monoclinic CuAl [C2/m], interstitial nitrogen atom, cell_angle_beta 125; DFT (PBEsol) (remark: not checked against measurements; a lower pair with a displaced host atom isn't counted); ΔE_f relative to the most stable N site (Cu-rich limit set by E_f = 0 for a native defect): 0.03 eV; formation energy relative to the most stable N site, at the midpoint of the chemical potential range: 0.26 eV
cubic zirconium trialuminide [Pm-3m], vacancy–nitrogen defect pair (V_Al–N_i); r2SCAN meta-GGA (remark: not checked against measurements); ΔE_f relative to the most stable N site (Al-rich limit set by E_f = 0 for a native defect): 0.69 eV; ΔE_f relative to the most stable N site (Zr-rich limit set by E_f = 0 for a native defect): 0.00 eV; formation energy relative to the most stable N site, at the midpoint of the chemical potential range: 0.09 eV
Al2La [Fd-3m], interstitial N next to a vacancy of La; RPBE (remark: not checked against measurements); ΔE_f relative to the most stable N site (Al-rich limit set by E_f = 0 for a native defect): 0.17 eV; ΔE_f relative to the most stable N site (La-rich limit set by E_f = 0 for a native defect): 2.46 eV; formation energy relative to the most stable N site, at the midpoint of the chemical potential range: 1.32 eV
tetragonal copper dialuminide [I4/mcm], vacancy–nitrogen defect pair (V_Cu–N_i); DFT (PBEsol) (remark: not checked against measurements); ΔE_f relative to the most stable N site (Cu-rich limit set by E_f = 0 for a native defect): 1.13 eV; ΔE_f relative to the most stable N site (Al-rich limit set by E_f = 0 for a native defect): 0.24 eV; formation energy relative to the most stable N site, at the midpoint of the chemical potential range: 0.68 eV